{"formula": "HfF4(-111) surface", "case": "reaction Hf* + 4 F* + 2 Zn(C2H5)2(g) → Hf vacancy + HfF2(C2H5)2(g) + 2 ZnF(C2H5)(g) at a top Hf atom (originally bonded to 6 F), 1.78 nm² cell", "xc": "ωB97M-V//r2SCAN+rVV10", "remark": "r2SCAN+rVV10 missed its lab check on which materials etch", "net reaction energy per atom removed [eV]": 5.17}